Crystal  Symmetry  Case  Method  Remark  ²⁵Mg quadrupolar coupling constant C<sub>Q</sub> [MHz]  net unpaired spin inside the atomic Voronoi polyhedron [electrons]
MgO  Fm-3m  F on O's site next to a vacancy of Mg, charge 0, spin 1/2, about C4v symmetry, nucleus: Mg with 6 O at 2.04 to 2.15 Å, 2.15 Å from the atom with the most spin, mean of 4 alike  DD-PBE0 on HSE06 geometries  HSE06, which gave the structure, may spread the hole too far  3.94  -0.005